Simulation summary

Q: What does LDA give for Mo2Mn (I4/mmm) (lattice fixed to that of Nb2Mn)?
A: The net magnetic moment is 0.3 μB per atom.

Task: estimate the LDA result for Co2PdGeSi2 (P4/mmm).
Answer: density of states within about 0.2 eV of the Fermi level 0.750 states/eV per atom, spin polarisation near the Fermi level -32.57 % and largest spin moment on one atom 0.338 μB